Computed values

Ti replacing Ta in TaMo4 in I4/m (on 1 of 5 sublattice sites) was studied in MACE-MPA-0 (machine-learned potential), where its substitution energy equals -0.2 eV.
Within rVV10, Fe replacing W in 2H-tungsten disulphide in P6_3/mmc (on 1 of 8 sublattice sites) is found to have a net spin moment of the cell of 2 μB and a largest spin moment on one atom of 1.772 μB.
Within PET-MAD-S 1.6+D3(BJ) (machine-learned potential), Bi2Sb2Se3S3 in Cm is found to have a formation energy of -0.4 eV/atom.
a LiHg3(0001) slab in P6_3/mmc (d_slab = 4.7 Å) was studied in rev-vdW-DF2 (remark: doubtful: it includes the strain energy of another functional's geometry), where its surface energy equals 0.4 J/m2.
Sr substituting for Sc (site 1 of 2) in Sc2AlN3 in C2/m (25% Sr) was studied in DFT-PBE, where its calculated widest gap near the Fermi level equals 2.001 eV and its calculated gap between filled and empty levels equals 0.000 eV.
AuAlGa in F-43m was studied in PET-MAD-S 1.6 (machine-learned potential), where its bulk modulus equals 98 GPa.
ordered Hf0.5Ti0.5O2 in I-4m2 was studied in WC, where its volume equals 13 Å³/atom.
an ordered Zr0.5Ti0.5O2(100) slab in C2/m (d_slab = 15.4 Å) was studied in DFT-PBE, where its electron affinity equals 4.1 eV.